First-principles data

Within PBEsol ΔSCF on r2SCAN+rVV10 geometries, a surface Ir atom (bonded to H and 9 Ir, and to Si of the adsorbate; 1.1 Å below the adsorbate-free surface's top heavy atom) beside reacted SiH2(NMe2)2 (split into C4H12N2Si (on Ir and O), H (on O) and H (on Ir)) on Ir(111), with a quarter layer of O in fcc hollows (2×2) (coverage 0.98 per nm²) (remark: its lab check passed, but had no case like this; other products may be lower) is found to have an Ir 4f7/2 binding energy (referenced to the Fermi level, calibrated to one measured line) of 60.43 eV and a XPS chemical shift of Ir 4f7/2 from the substrate component of -0.38 eV.